Computed values

Compound & Space group & Case & Theory & Remark & Result & lab value \\
\hline
γ-tin nitride & - & - & DFT-r2SCAN & - & D_calc 7.397 g/cm3; average nearest-neighbor distance ⟨dNN⟩ 2.123 angstrom; unit-cell parameter a 9.046 angstrom; minimum distance from Sn to any other atom 2.099 angstrom & density 7.42 g/cm³ (γ, spinel), a = 9.037 Å (γ, spinel) \\
BAlAs₂ & P4̄m2, tetragonal & - & PET-MAD-S 1.6 (machine-learned potential) & - & C44 80.75 GPa & - \\
coesite (SiO2) & C2/c & -4.5% biaxial strain in the (001) plane & DFT-PBEsol & - & unit-cell parameter a 6.853 angstrom; length of lattice vector b 11.88 angstrom; unit cell dimension c 7.212 angstrom; D_calc 3.069 g/cm3; average nearest-neighbor distance ⟨dNN⟩ 1.605 angstrom; shortest O–neighbor distance in the first coordination shell 1.577 angstrom & SiO2 (coesite, C2/c): a = 7.143, c = 12.36 Å (296 K, monoclinic setting with gamma = 120 deg, X-ray diffraction, on the paper's own axes); unstrained SiO2 (α tridymite, C2/c): density 2270 kg/m³ \\
Ni₂CoPd & P6̄m2, hexagonal & - & rSCAN & doubtful: it includes the strain energy of another functional's geometry & ΔHf 0.07 eV atom⁻¹ & - \\